[harmonic transition-state theory on rev-vdW-DF2] reaction Al(CH3)* + H* → Al* + CH4* on Al/Cu-terminated η2-CuAl(001) (axes b < c < a) (remark: this method missed its lab check on barriers): log10 of the backward rate constant in s⁻¹ (300 °C, per site at unit coverages) = -0.7